Calculated properties

Mn₅NiS₈ (space group I4̄m2), substitutional Zn on the Mn site (4-fold site), 1 of 10 replaced by MACE-MPA-0 (machine-learned potential) => energy of substitution -0.30 eV
MnFeGe (space group Pmmn), Co substituting for Fe, 1 in 8 by DFT-PBEsol => energy of substitution 0.12 eV
Cu3Zn (space group Pm-3m), Ni substituting for Cu, 1 in 24 by SevenNet-l3i5 (machine-learned potential) => energy of substitution -0.15 eV
Sn₂GeS₃Se₃ (space group P3m1), substitutional Sb on the Se site (site 2 of 3), 1 of 12 replaced by r2SCAN+rVV10 (remark: doubtful: it includes the strain energy of another functional's geometry) => energy of substitution 1.37 eV
La₂NiZn₃ (space group Pmm2), substitutional Cd on the Zn site (next to 1 Ni and 2 Zn), 1 of 12 replaced by PET-OMAD-S (machine-learned potential) (remark: doubtful: it relaxed to a cell whose proportions differ from the given one's by over 8%) => energy of substitution -0.05 eV
Mo₇CrN₈ (space group P3m1), substitutional Bi on the Mo site (site 3 of 3), 1 of 14 replaced by MACE-MPA-0 (machine-learned potential) (remark: doubtful) => energy of substitution 6.01 eV
Mn₃Al₄ (space group I4/mmm), substitutional Re on the Mn site (8-fold site), 1 of 15 replaced by DFT (r2SCAN) (remark: doubtful: the cells may be in different spin or electronic states, so their differences needn't come from the stated change) => energy of substitution 0.53 eV
TaGe (space group P213), Sn substituting for Ge, 1 in 16 by DFT-PBEsol => energy of substitution 0.95 eV